Calculated properties

Formula	Symmetry	System	experiment	Theory	Result
Cd₅S₄Se	No. 44	[001] axis strained by +2.4%, remaining dimensions unchanged	-	PBEsol	mean NN distance 2.555 Å; min. Se–1NN distance 2.638 Å; first-shell Se bond distance (max.) 2.648 Å
chalcopyrite cadmium germanium diphosphide	No. 122	-	melting point 776 °C, or 1049 K (or peritectic or liquidus temperature)	r2SCAN	Tm 1056 K
indium mononitride (InN)	-	-	formation enthalpy -4.8 kcal/mol (298 K)	LDA	enthalpy of formation -0.21 eV per atom
NiCu₂	No. 225	-	-	PBEsol	enthalpy of formation 0.49 eV per atom
paraelectric antimony sulphoiodide	-	-	smallest direct gap 1.88 eV (paraelectric, along c, 298 K, E parallel to c, absorption edge)	rev-vdW-DF2	theoretical minimum direct band gap 1.581 eV
Ga₃PAs₂	No. 44	applied [010]–[100] shear of +3.38%	-	HSE06@PBE	theoretical band-gap energy 1.63 eV
AuTlAsCl	P3m1	at 2 GPa	-	rev-vdW-DF2	unit cell dimension a 4.257 Å; c-axis length 7.318 Å; volumetric mass density 7.398 g cm⁻³; mean NN distance 2.658 Å; min. Cl–1NN distance 2.855 Å; first-shell Cl bond distance (max.) 2.855 Å
Ni₂NH	No. 115	-	-	PBEsol	unit cell dimension a 2.622 Å; c-axis length 4.687 Å; volumetric mass density 6.822 g cm⁻³; mean NN distance 1.728 Å; min. Ni–1NN distance 1.696 Å; first-shell Ni bond distance (max.) 1.824 Å
Al₄Te₂SeS	No. 156	-	-	PBE+D3(BJ)	theoretical band-gap energy 0.93 eV
gallium(III) antimonide (GaSb)	No. 123	at p = 3 GPa	-	PBEsol	density of states within about 0.2 eV of the Fermi energy 0.454 states/eV per atom
HfWSiPd	No. 47	cell parameters taken from HfWSiGe	-	PBEsol	theoretical band-gap energy 0.00 eV
Ga₃AlN₄	No. 166	-	-	MACE-MPA-0 (machine-learned potential)	volume per atom 9.4 Å^3/atom